Computed values

| crystal | case | theory | remark | result |
|---|---|---|---|---|
| clean Si(001)-(2×1) surface | band of the bend of SiH bonded to three Si (2 modes per cell) at the reacting site after the step SiH3CH3(g) → SiH2CH3* + H* (at neighbouring atoms of two dimers in one row (bare Si and bare Ge)), cell area 2.4 nm² | GGA-PBEsol | the product may have lower forms | harmonic wavenumber (intensity-weighted mean) 586 cm-1 |
| OH-terminated amorphous SiO2 (4.1 OH nm⁻²) | loss peak (mostly the O-H stretch of hydrogen-bonded OH bonded to Si; the lower in wavenumber of 2 such) in the infrared difference spectrum (after less before, reacting groups only, field normal to the surface, 20 cm-1 line width) of the step O-H* + O-Hf(C5H5)(NMe2)2* → (O)2Hf(C5H5)(NMe2)* + HNMe2 (earlier: HfCp(NMe2)3 binds at O-H and loses NMe2 as HNMe2), cell area 1.5 nm² | r2SCAN+rVV10 | such values missed their lab check in r2SCAN+rVV10; one small patch, and a learned potential made the glass; the product may have lower forms | harmonic wavenumber 3025 cm-1 |
| β-Si3N4(0001) with surface densities of 6.0 nm⁻² for NH2 and 6.0 nm⁻² for NH | band of the C-C stretch of CH bonded to two C and Hf (mixed with the skeletal bend at Hf bonded to five C and three N; the lower in wavenumber of 2 such; one mode per cell) at the reacting site after the step N-H* + HfCp(NMe2)3 → N-Hf(C5H5)(NMe2)2* + HNMe2, cell area 1.5 nm² | r2SCAN+rVV10 | such values missed their lab check in r2SCAN+rVV10; the product may have lower forms | harmonic wavenumber 1152 cm-1; harmonic wavenumber with D in place of H 1093 cm-1 |
| corundum (aluminum(III) oxide) | C at the Al position paired with C at the Al position, charge +2, Ci symmetry, local vibrational mode: the 3rd highest of 6, shared by the defect's C and C | r²SCAN | its lab check passed, but had no case like this | harmonic wavenumber 1328 cm-1; harmonic wavenumber (¹³C in place of ¹²C at both of the defect's C) 1289 cm-1 |
| hydroxylated monoclinic HfO2(001) (bridging OH density 7.6 nm⁻²) | band of the symmetric Si-C stretch of CH3 bonded to Si (one mode per cell) at the reacting site after the step O-H* + SiMe3(NMe2) → O-SiMe3* + HNMe2, cell area 1.1 nm² | GGA-PBEsol | such values missed their lab check in r2SCAN+rVV10; the product may have lower forms | harmonic wavenumber 610 cm-1 |